DFT results

DFT (r2SCAN) gives gamma-TaON a bulk over shear modulus of 2.98, a longitudinal sound speed of 6.32 km/s, a transverse sound speed of 3.04 km/s, a mean sound speed of 3.42 km/s, a Debye temperature of 428 K and a minimum lattice thermal conductivity of 1.2 W/(m K).